DFT results

Compound, Symmetry, Case, Method, Result
uranium nickel carbide (UNiC2), P4/nmm, -, PBEsol+SOC, density of states N(E) averaged over approximately E_F ± 0.2 eV 1.448 states/eV per atom; max. atomic spin moment m_s 0.331 μB; magnitude of the largest atomic orbital magnetic moment 0.421 μB
Ta2Re, I4/mmm, on the lattice of Ta2Cr, PBEsol, density of states N(E) averaged over approximately E_F ± 0.2 eV 0.333 states/eV per atom; mean Fermi speed 8.409 10⁵ m/s; Hill-averaged shear modulus G_H 156.1 GPa; isotropic Young's modulus in the Voigt–Reuss–Hill (VRH) scheme 406.1 GPa; stiffness matrix element C11 573.5 GPa; stiffness matrix element C12 237.4 GPa
Pt-Cu compound Pt5Cu3, P4/mmm, -, r2SCAN, density of states N(E) averaged over approximately E_F ± 0.2 eV 1.097 states/eV per atom; Hill-averaged shear modulus G_H 66.76 GPa; isotropic Young's modulus in the Voigt–Reuss–Hill (VRH) scheme 182.5 GPa; stiffness matrix element C11 368.9 GPa; stiffness matrix element C12 151.6 GPa; stiffness matrix element C13 193.2 GPa
Rh4PdSi2, R-3m, -, r2SCAN, density of states N(E) averaged over approximately E_F ± 0.2 eV 0.536 states/eV per atom; Hill-averaged shear modulus G_H 46.93 GPa; isotropic Young's modulus in the Voigt–Reuss–Hill (VRH) scheme 130.4 GPa; stiffness matrix element C11 298.4 GPa; stiffness matrix element C12 241.8 GPa; stiffness matrix element C13 173.3 GPa
Au-Bi compound Au2Bi3, P63/mmc, -, HISS, density of states N(E) averaged over approximately E_F ± 0.2 eV 0.389 states/eV per atom
strontium palladium silicide (SrPd2Si2), P4/nmm, under +3.38% shear between [001] and [110], LDA, density of states N(E) averaged over approximately E_F ± 0.2 eV 0.464 states/eV per atom
ZnNb4C2As, P-6m2, under biaxial strain of +0.75% in the (0001) plane, r2SCAN, density of states N(E) averaged over approximately E_F ± 0.2 eV 0.335 states/eV per atom; strain energy 1.531 meV per atom; average in-plane stress (tensile positive) 2.374 GPa
Co-Zn-Ga compound Co4ZnGa3, R-3m, -, HSE06, density of states N(E) averaged over approximately E_F ± 0.2 eV 0.189 states/eV per atom
BaCuPb2, Cmcm, on the lattice of BaCuSn2, GAM, density of states N(E) averaged over approximately E_F ± 0.2 eV 0.512 states/eV per atom
PbHgCu2S2Se2, Fmm2, lattice parameters set to Cu2HgGeS2Se2 values, PBEsol, density of states N(E) averaged over approximately E_F ± 0.2 eV 0.175 states/eV per atom
Ba-Ca-Sn compound BaCa2Sn4, Immm, -, BLYP+U, density of states N(E) averaged over approximately E_F ± 0.2 eV 0.455 states/eV per atom
cubic perovskite BaNbO3, Pm-3m, +1% biaxial strain in the (110) plane, rMS-RPBEl, density of states N(E) averaged over approximately E_F ± 0.2 eV 0.260 states/eV per atom; strain energy 2.249 meV per atom; average in-plane stress (tensile positive) 2.882 GPa